[r2SCAN+rVV10] ZrNiGe(201) (Pnma), treated as non-magnetic: surface energy = 2.39 J/m²